DFT results

compound, space group, case, theory, VBM depth below vacuum [eV]
BiKP2S6, "P21, monoclinic", (10-1) surface, DFT-r2SCAN, 6.1